Q: What does DFT (PBEsol) give for CdCoNiPb (space group F-43m)?
A: The lowest zone-centre optic mode frequency (negative when imaginary) is 115.3 cm^-1.

Task: estimate the r2SCAN+D4 result for Sr<sub>4</sub>S<sub>3</sub>Se (space group P4/mmm) (under 0.5 GPa).
Answer: total (electronic + ionic) dielectric constant 10.3

Q: What does PET-OMAD-S (machine-learned potential) give for Nb<sub>2</sub>MoRh (space group Fm-3m)?
A: The aggregate compressional wave velocity V<sub>P</sub> is 5.507 km s⁻¹, the S-wave velocity of the polycrystalline material is 2.602 km s⁻¹ and the θ<sub>D</sub>^el is 346.2 K.

Q: What does DD-PBE0 give for SnFBr (space group C2/m) (under 4 GPa)?
A: The calculated minimum vertical band gap is 3.039 eV.